Computed values

LaAg2 (P6/mmm) by LDA → N(E) within ~0.2 eV of EF 0.879 states/eV per atom
AsBiSeTe2 (R3m) by MS2 (remark: doubtful: it includes the strain energy of another functional's geometry) → formation energy from the elements -0.1 eV atom⁻¹
C5Si4Zr (R3m) by PBE (remark: doubtful) → mean high-frequency relative permittivity 11.12
ordered MnS0.5Te0.5 (Pm), -0.75% uniaxial strain parallel to [100] by PBEsol → volume per atom 22 Å³ per atom
Ti2TaNbN4 (R3m) by PET-OMAD-S (machine-learned potential) → C44 197.2 GPa, Poisson's ratio from the Hill-averaged bulk and shear moduli 0.284, aggregate compressional wave velocity VP 7.297 km/s, aggregate shear-wave velocity VS 4.010 km/s, Debye temperature ΘD from the average sound velocity 619.7 K
Ag2Ni (I4/mmm) by MACE-MPA-0 (machine-learned potential) → formation energy from the elements 0.2 eV atom⁻¹
InN3Sc2 (I4/mmm) by MACE-MPA-0+D3(BJ) (machine-learned potential) → volume per atom 12 Å³ per atom
HfNbO8V2 (C2/m) by PBE → formation energy from the elements -2.7 eV atom⁻¹
CoNi4Si10 (I4/m), -2% equibiaxial strain in (001) by PBEsol (remark: doubtful) → E(ε) − E(0) 7.850 meV/atom
In5N6Sc (P31m) by PBEsol → volume per atom 15 Å³ per atom
Ruddlesden-Popper O4SnSr2 (I4/mmm), +2.4% equibiaxial strain in (100) by PBEsol (remark: without LO-TO splitting) → maximum zone-center phonon frequency (no LO-TO splitting) 737 cm^-1
SeTeZr, two-dimensional (2D) nanosheet by r2SCAN → unit-cell parameter a 3.828 Å, average distance from each atom to its closest neighbor 2.784 Å, thickness d from the bottommost to the topmost atom 3.504 Å
ordered Sn0.5Si0.5O2 (I-4) by optB88-vdW (remark: doubtful) → hole conductivity effective mass (directional harmonic mean) 5.438 m_0
Cd2Zn2S3Se (P3m1), +1% biaxial strain in the (0001) plane by MACE-MPA-0 (machine-learned potential) → volume per atom 24 Å³ per atom
ordered In0.75Ga0.25Te0.5Se0.5, two-dimensional (2D) nanosheet, in-plane uniaxial ε = -2%, ⊥ shortest lattice translation by PBEsol → E(ε) − E(0) 2.403 meV/atom, uniaxial membrane stress (negative in compression) -0.945 N/m
ordered HgSe0.5Te0.5 (P3m1) by LDA → volume per atom 31 Å³ per atom